Rb3K2AuP2 in R-3m by r²SCAN+rVV10 -> density of states effective mass for electrons 0.27 m_0, effective conduction band density of states (300 K) 3.6e+18 per cm³, energy separation to the next conduction band 0.96 eV, valence-band hole effective mass 2.2 m_0, effective hole mass for density of states calculations 9.3 m_0, effective DOS Nv (T = 300 K) 7.1e+20 per cm³
Ag4Au3Zn in C2/m by r2SCAN -> CIE 1976 lightness 93, a* -4, b* value 14, C* value in CIELAB color space 14
Pd4Sb in I4/m by r2SCAN -> N_4d(EF) of Pd in states/(eV·Pd atom) 0.36, N_5s(EF) of Sb in states/(eV·Sb atom) 0.14, N_5p(EF) of Sb in states/(eV·Sb atom) 0.40
Ti2Sn in P63/mmc, 119Sn Mössbauer spectrum by r2SCAN -> Sn isomer shift δ (vs. CaSnO3 or SnO2) 1.60 mm/s, Sn quadrupole splitting -0.29 mm/s, electric field gradient Vzz at Sn 3.52 ×10²¹ V/m², quadrupole asymmetry parameter for tin 0.00
hexagonal ScAgSn in P63mc by r2SCAN -> average imaginary part of the interband relative permittivity (800–2500 nm) 17
Ca2ZnSi in P21/m by r2SCAN (remark: metallic, and in good metals electrons carry most of the heat) -> B/G 1.35, longitudinal acoustic velocity 5.52 km/s, S-wave velocity VS 3.37 km/s, mean acoustic wave velocity 3.72 km/s, Debye temperature (ΘD) 380 K, theoretical minimum κL 0.80 W/mK
cubic La12GeSi6 in Im-3 by r2SCAN -> quadrupole asymmetry parameter for silicon 0.00
monoclinic C12H4B2Br2Cl4 in C2/c by r²SCAN+rVV10 -> hole mass along the b-axis 4.4 m_0
tetragonal Hf2Fe5GeB2 in P4/mbm by r2SCAN -> net spin moment with SOC 2.45 μB per formula unit
K3CeHo2S6 in C2/m by r²SCAN+rVV10 -> Ce local moment (Ho 4f moments not included) 0.99 μ_B
cubic Be3Mn4Si3O12Se in P-43n by r²SCAN+U -> n(Mn 3d) per atom summed over filled states 5.2, occupied Mn 3d band center relative to the valence band maximum -2.18 eV, n(Si 3p) per atom summed over filled states 0.9, occupied Si 3p band center relative to the valence band maximum -5.19 eV, n(O 2p) per atom summed over filled states 5.2, occupied O 2p band center relative to the valence band maximum -3.74 eV
Hf2CoAl8 in P4/mmm by r2SCAN -> calculated band gap Eg 0.00 eV
Y3AgIn in Cmcm by r2SCAN -> n(In 5p) per atom summed over filled states 2.7, In 5p-band center vs. EF (occupied states) -1.81 eV
trigonal Rb3Cm(PO4)2 in P-3m1 by r2SCAN -> average volume per atom 16.9 Å³ per atom
monoclinic Hf2ON2 in C2/m by r²SCAN + SOC -> valence-band spin-splitting energy 0.00 meV, valence-band spin-splitting coefficient α 0.00 eV Å, spin splitting of the conduction band 0.00 meV, CB spin-splitting coefficient α 0.00 eV Å
Ti3Pt4As4 in I-42m by r2SCAN -> ΔE(VB1–VB2) 0.03 eV
monoclinic Sr2CaPtO6 in P21/c by r2SCAN -> average Bader volume of Sr 16.6 Å3, average Bader volume of Ca 10.8 Å3, average Bader volume of Pt 11.0 Å3, average Bader volume of O 13.8 Å3
hexagonal BaIr in P63/mmc by r2SCAN -> N_5d(EF) of Ba in states/(eV·Ba atom) 0.28, N_5d(EF) of Ir in states/(eV·Ir atom) 0.38
monoclinic Rb3Nd2BiSe6 in C2/m by r²SCAN+rVV10 shifted to the HSE06 gap -> long-wavelength refractive index 2.45, optical dielectric constant 6.01, refractive index at 589 nm 2.65, zero-frequency electronic birefringence Δn(0) 0.169, birefringence at 589 nm 0.241, Abbe no. 8.9
SrZn3Sb3 in R-3 by r²SCAN+rVV10 -> real part ε1 of the complex permittivity for 633 nm light 8.1, ε2 at 633 nm 4.0
orthorhombic CaYPdGa in Amm2 by r2SCAN -> magnitude of the Ga quadrupole coupling constant 28.5 MHz, frequency of the uppermost Ga NQR line 15.3 MHz
MgRu6Ga5 in Immm by r2SCAN -> formation energy -0.27 eV per atom
Sr6CuRu2O12 in C2/m by r²SCAN+U -> average Bader volume of Sr 16.5 Å3, average Bader volume of Cu 8.2 Å3, average Bader volume of Ru 9.4 Å3, average Bader volume of O 13.7 Å3
orthorhombic K2AgCaCl5 in Cmc21 by HSE06 -> calculated band gap Eg 4.61 eV